Calculated properties

IrLa3Pt2Zn3 (P-62m, hexagonal)
functional: DFT-r2SCAN
electrons per atom (filled shells, Pt 5d): 9.0
band centre from the Fermi level (filled shells, Pt 5d): -3.51 eV
electrons per atom (filled shells, Zn 3d): 10
band centre from the Fermi level (filled shells, Zn 3d): -7.24 eV

BiSb2Sc4 (I-42d, tetragonal)
functional: DFT-r2SCAN
electrons per atom (filled shells, Sc 3d): 1.9
band centre from the Fermi level (filled shells, Sc 3d): -2.05 eV
electrons per atom (filled shells, Bi 6s): 1.7
band centre from the Fermi level (filled shells, Bi 6s): -11.66 eV
electrons per atom (filled shells, Bi 6p): 4.0
band centre from the Fermi level (filled shells, Bi 6p): -3.13 eV

Cr2NZn (R3m, rhombohedral)
functional: DFT-r2SCAN
electrons per atom (filled shells, Cr 3d): 4.9
band centre from the Fermi level (filled shells, Cr 3d): -2.51 eV
electrons per atom (filled shells, Zn 3d): 10
band centre from the Fermi level (filled shells, Zn 3d): -7.24 eV
electrons per atom (filled shells, N 2p): 4.2
band centre from the Fermi level (filled shells, N 2p): -5.79 eV

AgCuSr (P-6m2, hexagonal)
functional: DFT-r2SCAN
electrons per atom (filled shells, Cu 3d): 9.9
band centre from the Fermi level (filled shells, Cu 3d): -2.66 eV
electrons per atom (filled shells, Ag 4d): 9.9
band centre from the Fermi level (filled shells, Ag 4d): -5.24 eV

C8H9NO4S (P-1, triclinic)
functional: r²SCAN+rVV10
electrons per atom (filled shells, N 2p): 3.9
band centre from the valence band top (filled shells, N 2p): -5.59 eV
electrons per atom (filled shells, S 3p): 1.5
band centre from the valence band top (filled shells, S 3p): -7.25 eV

LaRhSi2 (P21/m)
functional: DFT-r2SCAN
electrons per atom (filled shells, La 5d): 2.3
band centre from the Fermi level (filled shells, La 5d): -2.79 eV
electrons per atom (filled shells, La 4f): 0.2
band centre from the Fermi level (filled shells, La 4f): -1.98 eV
electrons per atom (filled shells, Rh 4d): 8.4
band centre from the Fermi level (filled shells, Rh 4d): -3.52 eV

Br6Mg2Sn (P-31m, trigonal)
functional: r²SCAN+rVV10
electrons per atom (filled shells, Sn 5s): 2.0
band centre from the valence band top (filled shells, Sn 5s): -5.03 eV
electrons per atom (filled shells, Sn 5p): 1.5
electrons per atom (filled shells, Br 4p): 5.6
band centre from the valence band top (filled shells, Br 4p): -2.73 eV

KPo2Y (R-3m, rhombohedral)
functional: r²SCAN+rVV10
electrons per atom (filled shells, K 3p): 6.0
band centre from the valence band top (filled shells, K 3p): -14.24 eV
electrons per atom (filled shells, Y 4d): 1.8
band centre from the valence band top (filled shells, Y 4d): -2.16 eV
electrons per atom (filled shells, Po 6p): 4.8
band centre from the valence band top (filled shells, Po 6p): -1.82 eV

Bi2ErRb3S6 (C2/m, monoclinic)
functional: r²SCAN+rVV10
electrons per atom (filled shells, S 3p): 4.9
band centre from the valence band top (filled shells, S 3p): -1.72 eV

CaTe5Y4 (I4/m, tetragonal)
functional: r²SCAN+rVV10
electrons per atom (filled shells, Y 4d): 2.3
electrons per atom (filled shells, Te 5s): 1.7
band centre from the Fermi level (filled shells, Te 5s): -12.92 eV
electrons per atom (filled shells, Te 5p): 4.7
band centre from the Fermi level (filled shells, Te 5p): -4.58 eV

LaTiTaGe2 (I-4m2)
functional: DFT-r2SCAN
electrons per atom (filled shells, Ta 5d): 4.1
band centre from the Fermi level (filled shells, Ta 5d): -1.65 eV
electrons per atom (filled shells, Ge 4s): 1.3
band centre from the Fermi level (filled shells, Ge 4s): -8.76 eV
electrons per atom (filled shells, Ge 4p): 3.1
band centre from the Fermi level (filled shells, Ge 4p): -2.64 eV

Ge2IrSiSr (I4mm, tetragonal)
functional: DFT-r2SCAN
electrons per atom (filled shells, Ir 5d): 8.2
band centre from the Fermi level (filled shells, Ir 5d): -3.11 eV
electrons per atom (filled shells, Ge 4s): 1.5
band centre from the Fermi level (filled shells, Ge 4s): -8.44 eV
electrons per atom (filled shells, Ge 4p): 2.8
band centre from the Fermi level (filled shells, Ge 4p): -3.44 eV